DFT results

PET-OMat-S (machine-learned potential) predicts that a neutral native B interstitial in VBC (P-6m2, hexagonal) (36-atom cell, from the pure elements) has a formation energy of 2.86 eV.